rMS-RPBEl run on VS₂H (R3m, rhombohedral) finished: calculated VBM–CBM gap = 1.0 eV